When monoclinic CsAgIn2Te4 (C2/c) is calculated with DFT-HSE06, the calculated E_gap is 1.65 eV.
We ran B3LYP on orthorhombic Sc2SnO4 (Pnma) and found that its calculated E_gap is 3.76 eV.
We ran r2SCAN+rVV10 on trigonal Mg5Pt5Sb (P3m1) and found that its calculated E_gap is 0.00 eV.
We ran DFT-r2SCAN on Ta2CP (P63/mmc) and found that its calculated E_gap is 0.00 eV.